| formula | theory | remark | reaction energy (each species adsorbed separately) [eV] |
|---|---|---|---|
| surface reaction SiF3_ads → SiF2_ads + F_ads on single-crystal Pt(111) | RPBE//rev-vdW-DF2 | not checked against measurements | 1.60 |